| crystal | case | method | remark | result |
|---|---|---|---|---|
| SiO2(101) (α-cristobalite, 4.9 single silanols/nm²) | reaction O-H* + GeCl4 + NMe3 → O-GeCl3* + NMe3·HCl (first ligand exchange), 1.63 nm² cell | HSE06-D3(BJ)//r2SCAN+rVV10 | r2SCAN+rVV10 missed its lab check on barriers | energy barrier relative to the adsorbed reactants 0.62 eV; barrier height measured from the separated reactants -0.84 eV; reverse energy barrier starting from an intermediate 1.13 eV; overall barrier E_b (biggest climb from any state to a downstream state, up to and including desorption) 1.34 eV |
| otherwise H-covered Si(110) | reaction CH3* + H* → CH4(g) (recombinative desorption) at two top atoms that face each other across a trough (Si-CH3 and Si-H), 1.25 nm² cell | HSE06-D3(BJ)//r2SCAN+rVV10 with a CCSD(T) cluster correction | r2SCAN+rVV10 missed its lab check on barriers | activation energy from the start of the reaction path 3.31 eV |
| Ge(100)-2×1 with the dangling bond of every dimer atom saturated by one F | etch step Br2(g) → Br (on a further Ge and a further Ge) + Br (on the site's own Ge), with the surface's Ge-Ge parted, and Ge-F formed (the first reaction of Br2 near the Ge-Ge back bond of (*Ge)2GeF2; once the site has reacted with 1 F2), 1.28 nm² cell | r2SCAN+rVV10 | this method missed its lab check on barriers; another bond may react more easily | activation barrier relative to the adsorbed reactants 0.43 eV; energy of the transition state with respect to the infinitely separated reactants 0.10 eV; E_a (reverse) 1.64 eV; overall activation energy (maximum energy increase from any state to any subsequent state) 0.43 eV |
| (0001) face of beta-Si3N4 carrying 6.0 NH2 and 6.0 NH groups per square nanometer | etch step (*N)2SnF2 + HF(g) → (*N)SnF3···*NH (HF adding across the Sn-N back bond; once the site has reacted with 1 HF; Sn in place of the reacting Si atom; the site also has a dative bond to *NH2), 1.50 nm² cell | rev-vdW-DF2//r2SCAN+rVV10 | r2SCAN+rVV10 missed its lab check on barriers | activation barrier relative to the adsorbed reactants 0.47 eV; energy of the transition state with respect to the infinitely separated reactants -0.34 eV; E_a (reverse) 0.39 eV |